Computed values

O at the coincidence-site-lattice (CSL) interface of Cu(111) and trigonal Ta2N(0001) with Ta termination (1 solute per 0.72 nm², 13:9 surface unit cell match, twist angle 13.9°, Ta2N strain -1.2% and -1.2%) was studied in PBEsol (remark: the same calculation in r2SCAN missed its lab check; an idealized interface, with no sites tried inside the Ta2N; the conductor would break within itself first), where its ΔW_sep per solute atom (Rice-Wang), solute on the Ta2N fracture surface, negative for embrittlement equals -2.91 eV. A Zn atom (bonded to 4 O; 3.86 Å from the defect) at interstitial H (charge -1; as H on metal; nearest metals Zn at 1.7 Å, Zn at 1.9 Å, Zn at 2.3 Å, Zn at 2.6 Å and Zn at 3.1 Å) in amorphous In-Zn-O with In:Zn = 1:5 was studied in r2SCAN (remark: not checked against measurements; a learned potential made the glass; usually not the lowest form at this charge; without the cell's charged background, about 0.2 eV higher per unit of positive charge; with the core hole its sign may differ), where its initial-state Zn 1s core-level binding energy shift relative to the Zn average in the defect-free film equals -0.10 eV and its defect-induced initial-state shift in the Zn 1s binding energy of the same atom equals 0.03 eV. amorphous InGaZnO4 after uptake of one water molecule (molecular, or dissociative to give two OH) (Fermi level at the conduction band minimum, against water vapour) was studied in DD-PBE0 (remark: a learned potential made the glass; not checked against measurements, and a related check on crystals missed; without dispersion), where its standard deviation over sites beside voids of the formation energy (charge 0, as two hydroxyls) equals 0.32 eV and its standard deviation over sites beside voids of the formation energy (charge 0, as a whole molecule) equals 0.23 eV. Os incorporated on the Si sublattice (OsSi) in beta-N4Si3 [P6_3/m, #176] (most stable geometry for each charge state) was studied in HSE06 (remark: the supercell may bias an open shell's anisotropy; not checked against measurements), where its shift of the defect formation energy on -1.5% hydrostatic volume change, q = +1, Fermi level pinned at the valence band maximum equals 157 meV, its shift of the defect formation energy on +1.5% hydrostatic volume change, q = +1, Fermi level pinned at the valence band maximum equals -160 meV, its formation enthalpy change of the defect in charge state +1 with -2% equibiaxial strain in the (001) plane, Fermi energy at the valence-band edge equals 198 meV, its formation enthalpy change of the defect in charge state +1 with +2% equibiaxial strain in the (001) plane, Fermi energy at the valence-band edge equals -330 meV, its E_form(ε = -1%) − E_form(ε = 0), uniaxial σ ∥ [100], q = +1, E_F = E_V, lowest-energy orientation equals -29 meV and its E_form(ε = +1%) − E_form(ε = 0), uniaxial σ ∥ [100], q = +1, E_F = E_V, lowest-energy orientation equals -81 meV.